The reaction BuNH2 → C4H10N* + H* (by N-H scission, opening one of the surface's Si-O bonds; BuNH2 = butylamine) on methylated amorphous SiO2 with 2.8 Si-CH3/nm² and 1.4 OH/nm² (model of SiOCH) (1.45 nm² cell) was studied in optB88-vdW//r2SCAN+rVV10 (remark: not checked against measurements; one patch of a glass that a learned potential made; the slab may have a lower form), where its reaction energy from the separated reactants to the adsorbed products equals -0.68 eV.
CH3NC(CH2)NCH* → CH3NCCH2* + HCN* on Ru(10-11) was studied in RPBE//rev-vdW-DF2 (remark: not checked against measurements), where its energy change of the surface reaction, each species adsorbed on its own equals -0.98 eV.